First-principles data

Within ωB97M-V//ωB97X-D3(BJ), the gas-phase dissociative ionization e⁻ + AcOMe → CH3OCO⁺ + CH3 + 2 e⁻ (parent molecule: methyl acetate) is found to have a thermodynamic threshold energy at 0 K of 11.38 eV.
gaseous Cu(mmp)2 (mmp: 1-methoxy-2-methyl-2-propoxo) was studied in PBE0-D3(BJ), where its r_min(Cu–O), centre to ligand equals 1.836 Å, its max. Cu-O bond length (central atom to ligand) equals 2.032 Å, its IAO net atomic charge on the central copper atom equals 1.25 e and its net Bader charge on the Cu center equals 1.21 e.
Ti solute atom at an Si lattice site, coherent TB on (111), in Si (space group Fd-3m, no. 227) (charge 0, relative to its site in the bulk) was studied in PBEsol on rescaled r2SCAN geometries (VASP) (remark: not checked against measurements), where its relative energy of the site with local hexagonal stacking at a distance of 1.2 Å from the middle of the fault equals -0.028 eV and its segregation energy in a cubic-stacked layer 2.0 Å from the fault centre equals -0.033 eV.
An unsupported 0.8-nm-thick nanosheet with (100) faces, made of Al2Cu (space group I4/mcm, no. 140) (8 atomic layers, both faces Al-terminated and cut 1.09 Å above the next Al layer) was studied in r2SCAN (remark: not checked against measurements), where its formation energy per atom relative to the bulk compound at 0 K (chemical potential of excess atoms taken from aluminum metal) equals 0.272 eV per atom and its excess energy normalised by nominal surface area (T = 0 K, extra atoms referred to aluminum metal) equals 1.21 J/m².